Calculations on Ir growth on Ir(211) by thermal ALD with alternating (EtCp)Ir(cod) and O2 pulses (doses: 10 Pa for 2 s then 100 Pa for 10 s, with 5 s purges, cod: 1,5-cyclooctadiene) with a mean-field microkinetic model on optB88-vdW//rev-vdW-DF2 (worse than guessing on published processes) (remark: this model missed its lab check; every site acts as a step edge in the model; the precursor already loosens a ligand as it lands; the model has no sink for the precursor's carbon, so any that stays limits growth; crowding rests on a rough rule; no growth of Ir, with solid IrO2 favoured; that may be false, as this functional puts deposition too far uphill) yield a net Ir GPC at 100 °C of -0.015 atoms/nm², a net Ir GPC at 200 °C of 0.00 atoms/nm² and a net Ir GPC at 300 °C of 0.0072 atoms/nm².